Relaxed structures from a DFT study of an adatom of Co on free-standing monolayer 1T-HfS2

They can include metastable forms and reference structures, such as a clean host or a free molecule. Learned potentials proposed many of the starting structures, and made any amorphous part.

A slab (CoHf36S72, charge +2, net moment 3 μB), relaxed in HSE06:
109
Lattice="21.8967 0 0 -10.9484 18.9631 0 0 0 19" pbc="T T F"
S 1.856 1.1 7.617
S 16.392 1.099 7.614
S 20.073 1.054 7.558
S 0.055 4.218 7.617
S 18.193 4.219 7.615
S -1.824 7.373 7.648
S 7.322 16.807 7.613
S 10.925 16.807 7.614
S -7.299 16.858 7.649
S 3.651 16.857 7.648
S 5.487 1.081 7.687
S 9.124 1.078 7.698
S 12.76 1.081 7.686
S 3.695 4.24 7.69
S 7.305 4.23 7.739
S 10.942 4.23 7.738
S 14.552 4.241 7.686
S 1.855 7.372 7.687
S 5.491 7.372 7.739
S 12.756 7.372 7.737
S 16.393 7.373 7.685
S -3.659 10.531 7.661
S 0.01 10.531 7.661
S 3.671 10.523 7.698
S 7.309 10.522 7.738
S 10.938 10.522 7.737
S 14.577 10.523 7.697
S 9.124 13.642 7.686
S -5.482 13.69 7.661
S -1.824 13.696 7.656
S 1.833 13.69 7.661
S 5.491 13.671 7.685
S 12.757 13.671 7.685
S -3.648 16.867 7.662
S -0.001 16.867 7.662
S 9.124 7.375 7.762
Hf -1.825 3.235 8.88
Hf -10.884 18.925 8.88
Hf 7.235 18.926 8.878
Hf 16.313 3.224 9.048
Hf 9.124 15.676 9.047
Hf 1.934 3.224 9.053
Hf -3.658 6.36 9.082
Hf 0.008 6.359 9.084
Hf -5.473 9.496 9.106
Hf -1.824 9.497 9.08
Hf 1.824 9.496 9.107
Hf -7.286 12.636 9.106
Hf -3.645 12.645 9.089
Hf -0.004 12.645 9.09
Hf 3.637 12.636 9.106
Hf -9.094 15.776 9.082
Hf -5.46 15.795 9.08
Hf -1.824 15.798 9.09
Hf 1.812 15.795 9.08
Hf 5.446 15.777 9.082
Hf -7.262 18.951 9.085
Hf -3.638 18.955 9.107
Hf -0.011 18.955 9.107
Hf 3.613 18.952 9.082
Hf 5.519 3.16 9.171
Hf 9.124 3.164 9.165
Hf 12.729 3.16 9.168
Hf 7.307 6.326 9.2
Hf 10.941 6.326 9.198
Hf 3.671 6.36 9.17
Hf 14.577 6.36 9.168
Hf 5.477 9.48 9.164
Hf 9.124 9.472 9.198
Hf 12.77 9.48 9.163
Hf 7.276 12.604 9.168
Hf 10.972 12.604 9.168
S -0.047 2.08 10.489
S 3.619 2.099 10.534
S 14.63 2.099 10.531
S 18.291 2.081 10.487
S -1.825 5.212 10.455
S 1.802 5.245 10.534
S 16.445 5.245 10.53
S -3.638 8.419 10.527
S -0.011 8.419 10.528
S -5.465 11.594 10.538
S -1.825 11.585 10.522
S 1.816 11.594 10.538
S -7.302 14.763 10.527
S -3.652 14.751 10.522
S 0.003 14.751 10.522
S 3.653 14.764 10.527
S 7.308 14.781 10.53
S 10.939 14.78 10.53
S -9.173 17.937 10.455
S -5.487 17.904 10.528
S -1.824 17.899 10.538
S 1.839 17.905 10.527
S 5.523 17.938 10.454
S 9.123 17.96 10.487
S 7.299 2.083 10.586
S 10.949 2.083 10.585
S 5.462 5.261 10.604
S 9.124 5.255 10.621
S 12.787 5.26 10.602
S 3.629 8.44 10.586
S 7.288 8.435 10.621
S 10.96 8.435 10.62
S 14.619 8.44 10.584
S 5.454 11.601 10.585
S 9.124 11.604 10.602
S 12.794 11.601 10.584
Co 20.069 1.051 11.442

A slab (CoHf36S72, charge +2, net moment 3 μB), relaxed in HSE06:
109
Lattice="21.8967 0 0 -10.9484 18.9631 0 0 0 19" pbc="T T F"
S 1.919 1.104 7.503
S 19.98 1.106 7.491
S 10.951 16.748 7.502
S 5.53 1.092 7.68
S 9.133 1.074 7.743
S 12.762 1.074 7.738
S 16.366 1.093 7.666
S 0.003 4.193 7.66
S 3.714 4.242 7.675
S 14.571 4.23 7.75
S 18.185 4.244 7.666
S -1.838 7.372 7.692
S 1.841 7.371 7.694
S 5.499 7.373 7.741
S 16.399 7.375 7.737
S -3.663 10.529 7.711
S 0.001 10.533 7.694
S 3.664 10.528 7.711
S 7.313 10.516 7.741
S 14.585 10.518 7.742
S 9.132 13.626 7.675
S 12.768 13.628 7.679
S -5.485 13.687 7.701
S -1.827 13.698 7.696
S 1.827 13.697 7.695
S 5.485 13.684 7.695
S -7.318 16.868 7.672
S -3.646 16.871 7.701
S -0.001 16.871 7.712
S 3.645 16.869 7.694
S 7.318 16.864 7.661
S 7.324 4.228 7.757
S 10.947 4.225 7.777
S 9.133 7.37 7.778
S 12.763 7.371 7.777
S 10.949 10.507 7.757
Hf 21.893 0.001 8.545
Hf 3.741 0.041 9.022
Hf 18.155 0.041 9.006
Hf 1.906 3.219 9.014
Hf 19.991 3.22 9.005
Hf 9.114 15.703 9.014
Hf 12.783 15.703 9.021
Hf 0.001 6.338 9.095
Hf -3.664 6.355 9.146
Hf -1.821 9.49 9.124
Hf 1.822 9.49 9.125
Hf -3.64 12.641 9.128
Hf 0 12.642 9.126
Hf 3.641 12.641 9.126
Hf -5.459 15.795 9.106
Hf -1.819 15.796 9.128
Hf 1.82 15.796 9.125
Hf 5.46 15.794 9.097
Hf 3.613 18.96 9.147
Hf 10.949 -0.001 9.166
Hf 5.524 3.189 9.174
Hf 9.139 3.167 9.209
Hf 12.759 3.167 9.205
Hf 16.374 3.189 9.162
Hf 7.312 6.33 9.209
Hf 10.949 6.321 9.229
Hf 14.585 6.331 9.204
Hf 3.666 6.355 9.151
Hf -5.472 9.482 9.165
Hf 5.474 9.482 9.166
Hf 9.122 9.465 9.209
Hf 12.776 9.466 9.209
Hf -7.276 12.612 9.156
Hf 7.278 12.612 9.152
Hf 10.949 12.585 9.174
Hf -3.612 18.959 9.157
S -0.003 1.987 10.386
S -9.234 17.973 10.397
S 9.227 17.971 10.386
S 3.607 2.085 10.505
S 18.289 2.084 10.493
S -1.814 5.217 10.517
S 1.813 5.22 10.522
S -7.335 14.782 10.53
S 7.335 14.784 10.523
S 10.946 14.797 10.505
S -5.52 17.924 10.53
S 5.524 17.926 10.518
S 7.285 2.093 10.611
S 10.951 2.089 10.629
S 14.616 2.093 10.601
S 5.454 5.263 10.609
S 9.118 5.264 10.649
S 12.783 5.263 10.646
S 16.445 5.26 10.601
S -3.632 8.426 10.583
S 0 8.406 10.55
S 3.633 8.428 10.586
S 7.284 8.437 10.63
S 10.949 8.436 10.649
S 14.615 8.436 10.628
S -5.464 11.601 10.588
S -1.822 11.588 10.561
S 1.824 11.589 10.561
S 5.466 11.603 10.586
S 9.118 11.609 10.609
S 12.779 11.608 10.61
S 0.002 14.747 10.562
S -3.666 14.759 10.557
S 3.669 14.761 10.552
S -1.83 17.895 10.589
S 1.836 17.896 10.584
Co 21.893 0.003 11.509

A slab (CoHf36S72, charge +1, net moment 2 μB), relaxed in HSE06:
109
Lattice="21.8967 0 0 -10.9484 18.9631 0 0 0 19" pbc="T T F"
S 1.878 1.084 7.574
S 20.018 1.084 7.577
S 10.948 16.795 7.576
S 5.504 1.078 7.669
S 9.13 1.067 7.702
S 12.767 1.067 7.704
S 16.393 1.077 7.673
S 0 4.206 7.666
S 3.685 4.228 7.67
S 7.312 4.222 7.714
S 10.949 4.221 7.726
S 14.585 4.222 7.716
S 18.211 4.228 7.673
S -1.832 7.373 7.679
S 1.832 7.374 7.678
S 5.489 7.374 7.703
S 9.13 7.372 7.727
S 12.767 7.371 7.727
S 16.408 7.373 7.704
S -3.657 10.53 7.686
S 0 10.534 7.678
S 3.658 10.531 7.686
S 7.308 10.523 7.704
S 10.948 10.52 7.716
S 14.589 10.523 7.704
S -5.479 13.689 7.678
S -1.825 13.696 7.677
S 1.826 13.696 7.678
S 5.479 13.69 7.679
S 9.13 13.658 7.673
S 12.767 13.657 7.672
S -7.306 16.86 7.664
S -3.646 16.863 7.677
S 0.001 16.865 7.685
S 3.647 16.863 7.679
S 7.306 16.86 7.668
Hf 0 0 8.8
Hf 3.698 0.021 9.051
Hf 7.319 -0.002 9.122
Hf 10.948 0 9.131
Hf 18.198 0.021 9.055
Hf 1.867 3.193 9.052
Hf 5.5 3.175 9.138
Hf 16.397 3.175 9.141
Hf 20.029 3.193 9.054
Hf -3.658 6.34 9.124
Hf 0 6.334 9.099
Hf 3.658 6.339 9.122
Hf -5.474 9.482 9.132
Hf -1.824 9.487 9.109
Hf 1.824 9.487 9.109
Hf 5.474 9.482 9.132
Hf -7.287 12.626 9.123
Hf -3.645 12.641 9.109
Hf 0 12.642 9.11
Hf 3.645 12.641 9.11
Hf 7.288 12.626 9.124
Hf 10.948 12.613 9.14
Hf 12.78 15.75 9.053
Hf -5.463 15.797 9.098
Hf -1.821 15.799 9.108
Hf 1.821 15.799 9.109
Hf 5.464 15.796 9.101
Hf 9.118 15.75 9.054
Hf 3.629 18.961 9.124
Hf 9.131 3.164 9.156
Hf 12.765 3.164 9.157
Hf 7.306 6.326 9.157
Hf 10.948 6.321 9.17
Hf 14.591 6.326 9.158
Hf 9.123 9.473 9.158
Hf 12.774 9.473 9.158
S 0.001 2.087 10.473
S 3.626 2.092 10.518
S 18.272 2.093 10.521
S -1.821 5.249 10.526
S 1.822 5.248 10.525
S 0 8.42 10.541
S -1.824 11.589 10.544
S 1.824 11.589 10.544
S 0 14.749 10.543
S -7.313 14.762 10.524
S -3.656 14.754 10.54
S 3.656 14.753 10.541
S 7.314 14.761 10.527
S 10.949 14.778 10.52
S -9.14 17.92 10.472
S -5.492 17.916 10.523
S 5.492 17.916 10.527
S 9.142 17.92 10.474
S 7.292 2.098 10.571
S 10.948 2.097 10.583
S 14.604 2.098 10.573
S 5.463 5.266 10.571
S 9.119 5.265 10.595
S 12.777 5.265 10.596
S 16.434 5.266 10.573
S -3.641 8.43 10.558
S 3.641 8.429 10.557
S 7.29 8.433 10.584
S 10.948 8.433 10.596
S 14.607 8.434 10.584
S -5.469 11.596 10.557
S 5.469 11.595 10.558
S 9.119 11.599 10.573
S 12.778 11.599 10.573
S -1.828 17.902 10.556
S 1.827 17.902 10.557
Co 0.002 -0.001 11.426

A slab (CoHf36S72, net moment 1 μB), relaxed in HSE06:
109
Lattice="21.8967 0 0 -10.9484 18.9631 0 0 0 19" pbc="T T F"
S 1.806 1.046 7.814
S 5.464 1.048 7.798
S 9.124 1.048 7.791
S 12.783 1.048 7.798
S 16.442 1.046 7.814
S 20.073 1.039 7.777
S 0.007 4.224 7.774
S 3.641 4.212 7.792
S 7.295 4.213 7.789
S 10.953 4.213 7.789
S 14.607 4.212 7.792
S 18.241 4.224 7.774
S -1.824 7.378 7.791
S 1.825 7.378 7.792
S 5.471 7.375 7.791
S 9.124 7.377 7.792
S 12.776 7.375 7.791
S 16.423 7.378 7.792
S -3.648 10.539 7.8
S -0.001 10.539 7.8
S 3.65 10.539 7.799
S 7.3 10.541 7.801
S 10.948 10.541 7.801
S 14.598 10.539 7.8
S -5.475 13.699 7.805
S -1.824 13.697 7.803
S 1.827 13.7 7.805
S 5.478 13.701 7.812
S 9.124 13.696 7.803
S 12.77 13.701 7.812
S -7.308 16.859 7.815
S -3.653 16.855 7.803
S 0.004 16.855 7.803
S 3.659 16.859 7.815
S 7.303 16.868 7.821
S 10.946 16.868 7.821
Hf 3.645 0.011 9.248
Hf 7.298 0.006 9.232
Hf 10.95 0.006 9.232
Hf 14.603 0.011 9.248
Hf 1.803 3.171 9.21
Hf 5.461 3.157 9.228
Hf 9.124 3.16 9.216
Hf 12.786 3.157 9.229
Hf 16.445 3.171 9.21
Hf 20.073 3.154 9.203
Hf -3.643 6.314 9.218
Hf -0.005 6.314 9.217
Hf 3.645 6.318 9.225
Hf 7.298 6.313 9.22
Hf 10.95 6.313 9.22
Hf 14.603 6.318 9.225
Hf -5.47 9.478 9.229
Hf -1.824 9.481 9.232
Hf 1.821 9.478 9.229
Hf 5.472 9.474 9.227
Hf 9.124 9.474 9.232
Hf 12.776 9.474 9.227
Hf -7.293 12.642 9.235
Hf -3.648 12.644 9.236
Hf 0 12.644 9.236
Hf 3.645 12.642 9.235
Hf 7.288 12.631 9.248
Hf 10.96 12.631 9.249
Hf -5.474 15.809 9.24
Hf -1.824 15.807 9.236
Hf 1.826 15.809 9.24
Hf 9.124 15.769 9.204
Hf 18.259 0.008 9.257
Hf 21.887 0.007 9.257
Hf -9.121 15.804 9.251
Hf 5.473 15.804 9.251
S 0.065 2.135 10.73
S 3.657 2.115 10.663
S 7.303 2.111 10.656
S 10.945 2.111 10.656
S 14.591 2.115 10.662
S 18.184 2.135 10.729
S -1.824 5.254 10.661
S 1.82 5.268 10.658
S 5.472 5.269 10.657
S 9.124 5.267 10.654
S 12.776 5.269 10.657
S 16.428 5.268 10.658
S -3.649 8.423 10.659
S 0 8.423 10.659
S 3.649 8.426 10.661
S 7.298 8.423 10.659
S 10.95 8.423 10.659
S 14.599 8.426 10.661
S -5.473 11.587 10.667
S -1.824 11.588 10.667
S 1.825 11.587 10.667
S 5.471 11.583 10.671
S 9.124 11.583 10.67
S 12.777 11.583 10.671
S -7.298 14.748 10.676
S 3.65 14.748 10.675
S 7.308 14.745 10.672
S 10.94 14.745 10.672
S -3.649 14.75 10.669
S 0 14.75 10.669
S 9.124 17.85 10.739
S -9.13 17.913 10.687
S -5.473 17.913 10.671
S -1.824 17.914 10.664
S 1.824 17.913 10.671
S 5.482 17.914 10.687
Co 20.073 1.079 11.226

A slab (CoHf36S72, net moment 3 μB), relaxed in HSE06:
109
Lattice="21.8967 0 0 -10.9484 18.9631 0 0 0 19" pbc="T T F"
S 5.469 1.054 7.749
S 12.778 1.054 7.75
S 3.653 4.217 7.738
S 7.297 4.214 7.748
S 10.95 4.214 7.749
S 14.594 4.217 7.739
S 1.822 7.37 7.749
S 5.473 7.374 7.748
S 9.124 7.375 7.745
S 12.774 7.373 7.749
S 3.649 10.536 7.75
S 7.299 10.537 7.748
S 10.948 10.537 7.748
S 5.477 13.701 7.749
S 9.123 13.691 7.737
S 12.77 13.701 7.749
S 1.812 1.05 7.762
S 9.124 1.053 7.75
S 16.435 1.051 7.763
S 20.072 1.054 7.766
S -0.01 4.205 7.763
S 18.256 4.206 7.764
S -1.825 7.367 7.761
S 16.425 7.37 7.75
S -3.648 10.534 7.753
S -0.002 10.534 7.753
S 14.598 10.536 7.75
S -5.475 13.698 7.752
S -1.825 13.696 7.751
S 1.825 13.698 7.752
S -7.306 16.86 7.76
S -3.652 16.856 7.752
S 0.002 16.856 7.753
S 3.656 16.86 7.761
S 7.302 16.869 7.762
S 10.945 16.869 7.762
Hf 1.869 3.187 9.144
Hf 16.379 3.186 9.147
Hf 9.123 15.752 9.145
Hf 3.653 -0.001 9.194
Hf 7.299 0 9.182
Hf 10.949 0 9.183
Hf 14.593 -0.001 9.194
Hf -1.825 3.174 9.192
Hf 5.489 3.158 9.193
Hf 9.124 3.162 9.177
Hf 12.759 3.158 9.193
Hf -3.651 6.326 9.195
Hf 0.001 6.326 9.194
Hf 3.654 6.335 9.192
Hf 7.299 6.322 9.183
Hf 10.948 6.322 9.183
Hf 14.593 6.335 9.194
Hf -5.474 9.482 9.183
Hf -1.825 9.483 9.188
Hf 1.824 9.482 9.182
Hf 5.475 9.481 9.176
Hf 9.124 9.481 9.183
Hf 12.772 9.481 9.177
Hf -7.299 12.643 9.182
Hf -3.65 12.642 9.186
Hf 0 12.642 9.186
Hf 3.649 12.643 9.182
Hf 7.289 12.631 9.192
Hf 10.958 12.631 9.192
Hf -9.12 15.8 9.194
Hf -5.474 15.803 9.188
Hf -1.825 15.803 9.186
Hf 1.824 15.803 9.188
Hf 5.47 15.8 9.194
Hf -10.937 18.957 9.19
Hf 7.287 18.957 9.19
S 3.645 2.115 10.613
S 7.302 2.106 10.621
S 10.945 2.106 10.621
S 14.601 2.115 10.615
S -1.824 5.26 10.645
S 1.829 5.261 10.613
S 5.475 5.268 10.623
S 9.123 5.266 10.614
S 12.772 5.268 10.624
S 16.418 5.261 10.615
S -3.65 8.429 10.623
S 0 8.428 10.622
S 3.65 8.432 10.62
S 7.297 8.429 10.614
S 10.949 8.429 10.614
S 14.597 8.433 10.621
S -5.476 11.589 10.62
S -1.825 11.589 10.62
S 1.826 11.588 10.619
S 5.471 11.587 10.62
S 9.123 11.588 10.623
S 12.776 11.587 10.621
S -7.299 14.749 10.622
S -3.65 14.75 10.62
S 0 14.75 10.62
S 3.649 14.749 10.622
S 7.307 14.749 10.613
S 10.94 14.749 10.613
S -9.131 17.914 10.645
S -5.474 17.91 10.622
S -1.825 17.911 10.62
S 1.824 17.91 10.622
S 5.482 17.914 10.645
S 0.061 2.143 10.69
S 18.187 2.142 10.691
S 9.123 17.84 10.69
Co 20.074 1.053 11.263

A slab (CoHf36S72, net moment 3 μB), relaxed in HSE06:
109
Lattice="21.8967 0 0 -10.9484 18.9631 0 0 0 19" pbc="T T F"
S 1.877 1.084 7.572
S 20.017 1.087 7.585
S 10.95 16.792 7.586
S 5.504 1.078 7.677
S 9.13 1.065 7.705
S 12.767 1.066 7.711
S 16.393 1.076 7.671
S -0.003 4.207 7.678
S 3.685 4.228 7.679
S 7.312 4.221 7.722
S 10.949 4.219 7.732
S 14.584 4.221 7.723
S 18.214 4.227 7.681
S -1.832 7.373 7.684
S 1.831 7.375 7.689
S 5.487 7.374 7.705
S 9.129 7.372 7.731
S 12.768 7.371 7.725
S 16.409 7.374 7.711
S -3.657 10.53 7.698
S -0.001 10.534 7.691
S 3.655 10.531 7.698
S 7.307 10.523 7.712
S 10.948 10.519 7.722
S 14.59 10.523 7.711
S -5.479 13.689 7.682
S -1.826 13.695 7.69
S 1.825 13.695 7.685
S 5.477 13.69 7.688
S 9.128 13.659 7.67
S 12.768 13.66 7.678
S -7.306 16.856 7.676
S -3.646 16.861 7.688
S 0 16.863 7.698
S 3.646 16.862 7.689
S 7.301 16.857 7.677
Hf 0.001 0.001 8.807
Hf 3.697 0.021 9.059
Hf 7.318 -0.001 9.132
Hf 10.949 0.001 9.141
Hf 14.581 0 9.133
Hf 18.199 0.021 9.063
Hf 1.866 3.191 9.062
Hf 5.498 3.175 9.146
Hf 16.398 3.175 9.146
Hf 20.029 3.192 9.07
Hf -3.659 6.338 9.135
Hf 0 6.332 9.112
Hf 3.658 6.339 9.133
Hf -5.475 9.481 9.142
Hf -1.825 9.484 9.123
Hf 1.824 9.486 9.123
Hf 5.476 9.482 9.142
Hf -7.29 12.625 9.133
Hf -3.648 12.64 9.123
Hf 0 12.642 9.124
Hf 3.647 12.641 9.123
Hf 7.291 12.628 9.133
Hf 10.948 12.614 9.145
Hf 12.779 15.749 9.069
Hf -5.465 15.797 9.11
Hf -1.821 15.799 9.122
Hf 1.823 15.8 9.122
Hf 5.466 15.798 9.112
Hf 9.118 15.75 9.064
Hf 9.131 3.165 9.163
Hf 12.767 3.165 9.163
Hf 7.307 6.326 9.164
Hf 10.949 6.322 9.175
Hf 14.592 6.326 9.164
Hf 9.124 9.474 9.163
Hf 12.774 9.474 9.164
S 0.004 2.086 10.485
S 3.628 2.094 10.528
S 18.27 2.094 10.531
S -1.821 5.249 10.541
S 1.823 5.247 10.544
S -7.313 14.762 10.538
S 7.314 14.762 10.538
S 10.948 14.776 10.53
S -9.138 17.923 10.484
S -5.493 17.919 10.542
S 5.492 17.917 10.539
S 9.141 17.92 10.49
S 7.293 2.099 10.58
S 10.949 2.099 10.591
S 14.604 2.1 10.582
S 5.464 5.266 10.582
S 9.121 5.266 10.609
S 12.777 5.266 10.604
S 16.433 5.266 10.59
S -3.642 8.43 10.57
S 0.001 8.421 10.554
S 3.642 8.429 10.568
S 7.292 8.434 10.591
S 10.949 8.433 10.603
S 14.607 8.434 10.591
S -5.47 11.595 10.57
S -1.824 11.589 10.564
S 1.825 11.589 10.559
S 5.472 11.595 10.575
S 9.121 11.598 10.583
S 12.777 11.599 10.589
S 0 14.75 10.558
S -3.656 14.755 10.553
S 3.657 14.754 10.554
S -1.828 17.903 10.568
S 1.829 17.904 10.575
Co 0.002 -0.002 11.428

A slab (CoHf36S72, charge +2, net moment 1 μB), relaxed in HSE06:
109
Lattice="21.8967 0 0 -10.9484 18.9631 0 0 0 19" pbc="T T F"
S 1.81 1.048 7.732
S 16.436 1.048 7.727
S 5.469 1.054 7.725
S 9.122 1.054 7.717
S 12.775 1.056 7.721
S -0.011 4.203 7.731
S 3.658 4.218 7.708
S 7.297 4.214 7.72
S 10.949 4.215 7.721
S 14.587 4.221 7.708
S 18.258 4.204 7.731
S -1.826 7.366 7.728
S 1.824 7.369 7.722
S 5.474 7.372 7.719
S 9.125 7.375 7.723
S 12.774 7.374 7.725
S 16.422 7.37 7.728
S -3.65 10.532 7.721
S -0.004 10.532 7.717
S 3.65 10.533 7.716
S 7.301 10.535 7.721
S 10.948 10.536 7.725
S 14.596 10.534 7.724
S -5.478 13.697 7.722
S -1.827 13.694 7.716
S 1.824 13.696 7.715
S 5.478 13.695 7.721
S 9.125 13.683 7.71
S 12.769 13.697 7.729
S -7.308 16.858 7.73
S -3.655 16.854 7.719
S 0 16.854 7.716
S 3.655 16.858 7.723
S 7.302 16.869 7.728
S 10.946 16.869 7.733
S 20.074 1.053 7.759
Hf 1.883 3.194 9.106
Hf 16.365 3.192 9.1
Hf 1.823 9.489 9.146
Hf 5.476 9.481 9.149
Hf -0.002 12.643 9.149
Hf 3.642 12.64 9.145
Hf 9.123 15.735 9.103
Hf -1.824 15.799 9.149
Hf 1.821 15.8 9.15
Hf -3.644 18.957 9.149
Hf -0.005 18.957 9.146
Hf -1.824 3.185 9.156
Hf 5.499 3.158 9.166
Hf 9.125 3.161 9.151
Hf 12.75 3.157 9.166
Hf -3.655 6.335 9.163
Hf 0.007 6.336 9.159
Hf 3.661 6.343 9.165
Hf 7.304 6.323 9.158
Hf 10.945 6.323 9.161
Hf 14.589 6.342 9.17
Hf -5.472 9.488 9.154
Hf -1.824 9.486 9.155
Hf 9.124 9.476 9.161
Hf 12.772 9.48 9.157
Hf -7.291 12.64 9.155
Hf -3.647 12.643 9.152
Hf 7.285 12.622 9.166
Hf 10.963 12.622 9.171
Hf -9.114 15.79 9.166
Hf -5.469 15.8 9.157
Hf 5.465 15.789 9.155
Hf 7.277 18.949 9.154
Hf -10.927 18.95 9.157
Hf -7.284 18.96 9.162
Hf 3.634 18.96 9.155
S 3.645 2.118 10.581
S 7.304 2.103 10.591
S 10.946 2.102 10.59
S 14.606 2.115 10.577
S 18.199 2.134 10.647
S -1.82 5.261 10.601
S 1.833 5.258 10.58
S 5.476 5.268 10.589
S 9.124 5.264 10.59
S 12.774 5.266 10.591
S 16.42 5.253 10.581
S -3.647 8.426 10.593
S 0.004 8.427 10.589
S 3.649 8.433 10.589
S 7.297 8.429 10.589
S 10.951 8.428 10.593
S 14.601 8.432 10.596
S -5.471 11.589 10.59
S -1.822 11.589 10.586
S 1.826 11.589 10.583
S 5.469 11.587 10.589
S 9.123 11.588 10.592
S 12.779 11.588 10.597
S -7.298 14.75 10.595
S -3.647 14.749 10.587
S 0.002 14.749 10.584
S 3.651 14.749 10.586
S 7.31 14.75 10.578
S 10.935 14.751 10.583
S -9.127 17.915 10.603
S -5.472 17.912 10.592
S -1.823 17.908 10.584
S 1.827 17.91 10.586
S 5.481 17.912 10.596
S 9.123 17.854 10.649
S 0.051 2.137 10.651
Co 20.074 1.055 11.292

A slab (CoHf36S72, charge -1), relaxed in r2SCAN+rVV10:
109
Lattice="21.7999 0 0 -10.8999 18.8793 0 0 0 19" pbc="T T F"
S 19.984 1.049 7.822
S 5.448 1.046 7.994
S 9.084 1.044 7.994
S 12.72 1.046 7.993
S 1.826 1.061 7.977
S 16.342 1.062 7.976
S 0.016 4.197 7.977
S 3.618 4.187 8.003
S 7.264 4.193 7.991
S 10.905 4.193 7.99
S 14.55 4.187 8.003
S 18.153 4.198 7.977
S -1.816 7.341 7.997
S 1.813 7.342 7.994
S 5.446 7.341 7.99
S 9.084 7.343 7.987
S 12.722 7.341 7.991
S 16.356 7.342 7.995
S -3.632 10.489 8.001
S 0 10.488 8
S 3.63 10.491 7.994
S 7.267 10.494 7.99
S 10.902 10.494 7.991
S 14.539 10.492 7.996
S -5.449 13.636 8.001
S -1.816 13.635 8.001
S 1.818 13.637 7.999
S 5.449 13.64 7.993
S 12.72 13.64 7.995
S 9.085 13.655 8.003
S -7.267 16.783 7.997
S -3.633 16.782 8
S 0.002 16.782 7.999
S 3.636 16.783 7.995
S 7.274 16.769 7.976
S 10.896 16.769 7.978
Hf 3.608 0.008 9.431
Hf 7.26 0.006 9.437
Hf 10.908 0.007 9.436
Hf 14.561 0.009 9.43
Hf 18.217 0.029 9.381
Hf 21.754 0.028 9.383
Hf 5.426 3.143 9.426
Hf 9.084 3.147 9.424
Hf 12.743 3.144 9.425
Hf 16.405 3.116 9.45
Hf 19.984 3.092 9.382
Hf -0.006 6.267 9.431
Hf 3.619 6.273 9.425
Hf 7.262 6.291 9.419
Hf 10.906 6.291 9.419
Hf 14.55 6.273 9.426
Hf 18.174 6.266 9.432
Hf -1.816 9.429 9.438
Hf 1.819 9.431 9.436
Hf 5.451 9.44 9.424
Hf 9.084 9.446 9.419
Hf 12.718 9.44 9.425
Hf 16.35 9.431 9.437
Hf -3.635 12.585 9.438
Hf 0.004 12.585 9.436
Hf 3.643 12.591 9.435
Hf 7.276 12.61 9.425
Hf 10.892 12.61 9.426
Hf 14.526 12.59 9.438
Hf -5.458 15.739 9.438
Hf -1.815 15.737 9.437
Hf 1.827 15.739 9.437
Hf 5.471 15.754 9.43
Hf 9.084 15.794 9.45
Hf 12.697 15.752 9.431
Hf 1.764 3.117 9.451
S 0.023 2.111 10.894
S 3.642 2.093 10.876
S 7.268 2.102 10.864
S 10.9 2.102 10.863
S 14.527 2.093 10.876
S 18.145 2.111 10.894
S -1.816 5.213 10.854
S 5.45 5.245 10.864
S 9.084 5.247 10.859
S 12.718 5.244 10.864
S 1.817 5.254 10.876
S 16.352 5.254 10.877
S -3.632 8.385 10.869
S 0.001 8.384 10.869
S 3.638 8.39 10.864
S 7.269 8.391 10.859
S 10.899 8.39 10.86
S 14.531 8.39 10.865
S -5.451 11.537 10.872
S -1.815 11.537 10.872
S 1.82 11.537 10.87
S 5.454 11.536 10.863
S 9.084 11.539 10.864
S 12.714 11.536 10.865
S -7.271 14.688 10.869
S -3.633 14.685 10.872
S 0.003 14.685 10.871
S 3.64 14.688 10.868
S 7.259 14.681 10.875
S 10.909 14.681 10.877
S -9.109 17.847 10.854
S -5.455 17.834 10.869
S -1.815 17.833 10.871
S 1.824 17.834 10.868
S 5.478 17.846 10.853
S 9.084 17.806 10.893
Co 19.984 1.05 11.178
